Simulation summary

WC run on tetragonal ordered Pt2Ge0.5Si0.5 [P4/mmm] finished: density of states within about 0.2 eV of the Fermi level = 0.269 states/eV per atom
DFT-PBEsol run on tetragonal magnesium gallium selenide (MgGa2Se4) [I-42m] finished: bulk modulus = 39 GPa
mBEEF run on rhombohedral beryllium cadmium zinc sulfide (Be2CdZn2S5) [R3m] finished: calculated smallest direct gap = 2.917 eV
MS1 run on tetragonal zirconium titanium platinum silicide (ZrTiPt2Si2) [P-4m2], -0.8% biaxial strain in the (100) plane finished: volume = 17.6 Å³ per atom